First-principles data

reaction CHC* → CH* + C* on Ni/Si-terminated NiSi(010) (axes b < a < c) by rev-vdW-DF2 (remark: the saddle has no imaginary mode on a rigid slab; the barrier may be too low, as DFT didn't follow the whole path) → C···C distance in the TS, breaking bond 2.25 angstrom, net Bader charge of the adsorbate at the transition state -2.62 e, zero-point vibrational energy correction to the forward reaction barrier -0.04 eV
oxygen vacancy, amorphous InGaZnO4, 270 K/ps cooling, mean over sites by HISS (remark: a learned potential made the glass; not checked against measurements; some of its traps are shallow in r2SCAN, and may ionise in a larger cell) → Ec − ε(0/2+) 0.19 eV, +2/0 defect level depth below the conduction band edge (positive = below EC), after any hop to a lower-energy site in each charge state 0.13 eV, ε(+2/0) referenced downward from E_CBM, both charge states constrained to one site 0.35 eV
Sc5Si3 (P63/mcm), r2SCAN structure by r²SCAN → ballistic conductance per unit area across the (0001) plane 0.240 ×10¹⁵ S/m², ballistic conductance per unit area across the (10-10) plane 0.228 ×10¹⁵ S/m², ballistic conductance per unit area across the (11-20) plane 0.225 ×10¹⁵ S/m², ballistic conductance per unit area across the (10-11) plane 0.244 ×10¹⁵ S/m²
amorphous TiO2 surface with an OH density of 4.1 nm⁻², RuO4 adsorbed, 1.46 nm² cell by transition-state theory on ωB97M-V//r2SCAN+rVV10 (remark: not checked against measurements; one patch of a glass that a learned potential made) → Arrhenius activation energy of molecular desorption at 250 °C 0.48 eV, log10(k_des/s⁻¹) for molecular desorption at 150 °C 10.5, log10(k_des/s⁻¹) for molecular desorption at 250 °C 11.6, log10(k_des/s⁻¹) for molecular desorption at 350 °C 12.3, log10(k_des/s⁻¹) for molecular desorption at 450 °C 12.8
the gas-phase ligand exchange ScBr3 + SiH2Cl2 → ScBr2Cl + SiH2BrCl by transition-state theory with Eckart tunneling on PW6B95-D3(BJ)//ωB97X-D3(BJ) (remark: not checked against measurements) → log10 k at 100 °C (high-pressure limit, k in cm³ molecule⁻¹ s⁻¹) -16.1, log10 k at 200 °C (high-pressure limit, k in cm³ molecule⁻¹ s⁻¹) -15.8, log10 k at 300 °C (high-pressure limit, k in cm³ molecule⁻¹ s⁻¹) -15.6, log10 k at 400 °C (high-pressure limit, k in cm³ molecule⁻¹ s⁻¹) -15.4
Co at the coincidence interface of Cu(111) with β-Si3N4(0001), one solute atom per 0.50 nm², matched at 9:1 surface cells, rotated by 0°, Si3N4 strained by -0.3% and -0.3% by r²SCAN (remark: this method missed its lab check; an idealized interface, with no sites tried inside the Si3N4; the conductor would break within itself first; the fracture surfaces are metastable; includes a transfer of charge that parted faces wouldn't have) → effect of solute on work of separation, per solute atom, Rice-Wang (positive = cohesion-enhancing, negative = embrittling), Si3N4-side fracture surface carrying the solute -0.01 eV, change in work of separation per unit area, solute on the Si3N4 fracture surface 0.00 J m-2
product complex of the gas-phase protolysis Rh(Me-amd)(CO)2 + CH3OH → Rh(CH3O)(CO)2 + HMe-amd, singlet; HMe-amd: N,N'-dimethylacetamidine, Me-amd: N,N'-dimethylacetamidinate by ωB97X-D3(BJ) → H–N separation for the bond created by the reaction 1.04 angstrom, H–N Mayer BO (bond made in the reaction) 0.88
bond cleavage in gaseous IrH(PF3)⁻ yielding Ir(PF3)⁻ and a neutral H atom by ωB97M-V//ωB97X-D3(BJ) (remark: not checked against measurements; includes a large, rough spin-orbit shift; a ground state's spin is unsure) → E_diss at 0 K 4.03 eV